Computed values

Formula; Symmetry; Case; Method; N(E) within ~0.4 eV of EF [states/eV per atom]
Co4 Nb1 Ta1; F-43m; 1 + 1 superlattice; TM; 1.451